DFT results

DFT (PBEsol) predicts that C at the asymmetric 104° grain boundary (2 -3 5)/(-1 0 -1) in MnP-type NiSi (lowest-energy configuration from the search, coverage 3.16 nm⁻²) (remark: not checked against measurements; the solute changed the boundary's structure; a lower structure may exist; may depend on the cell's size) has an average segregation energy per solute atom relative to the most stable site in bulk NiSi (negative if bound) of -2.08 eV.